First-principles data

SnMg4Si3N8 [P3m1]; DFT (PBE); calculated density 3.614 g/cm3; mean nearest-neighbour (NN) spacing 1.838 angstrom; lattice constant a 6.385 angstrom; lattice parameter c 5.365 angstrom; average Si nearest-neighbor distance 1.656 angstrom; average Sn nearest-neighbor distance 1.992 angstrom
orthorhombic indium monosulfide(010) surface, 16.0 Å film; DFT (r2SCAN); specific surface energy 0.97 J/m2
grattarolaite (Fe3PO7), F substitutional on O (1-fold site), 1 in 21; DFT (PBEsol) (remark: not the ground state; doubtful); calculated E_gap (HOMO-LUMO) 0.000 eV
AlSrSi [P-6m2]; SCAN; electronic density of states near the Fermi level (within about 0.4 eV) 0.371 states/eV per atom
Al6PtNiCo2Rh2 [Imm2]; DFT (PBEsol); calculated density 8.091 g/cm3; mean nearest-neighbour (NN) spacing 2.496 angstrom; lattice constant a 4.143 angstrom; mean nearest-neighbour (NN) distance of nickel for a coordination number of 14 2.703 angstrom; mean nearest-neighbour (NN) distance of platinum for a coordination number of 14 2.735 angstrom
Cd3Sc, slab model of the (0001) surface, about 7 Å thick, with Mg for the outermost Cd; DFT (PBEsol) (remark: doubtful); electronic density of states near the Fermi level (within about 0.2 eV) 0.816 states/eV per atom
Nb2ScLaO8 [I-4]; DFT (PBE) (remark: doubtful); hole effective mass (harmonic mean over directions) 1.808 m_0
GeBi3SbSe7 [P3m1], neutral Sb antisite on the Se site (site 5 of 7), 36-atom cell, from the pure elements; rVV10; ΔEf 1.62 eV